{"compound": "trigonal SnSi3(11-20) slab", "space_group": "P3m1", "system": "H-terminated 6.1 Å slab", "method": "HSE03", "calculated minimum direct band gap [eV]": 2.908}